{"compound": "BaCu2O2", "space_group": "#141", "system": "(100) biaxial strain, ε = -4.5%", "method": "mBJ", "mean electron effective mass [m_e]": 0.39}
{"compound": "Ba2SrTi2SnO9", "space_group": "#65", "method": "PBE+rVV10L", "remark": "doubtful", "mean electron effective mass [m_e]": 1.52}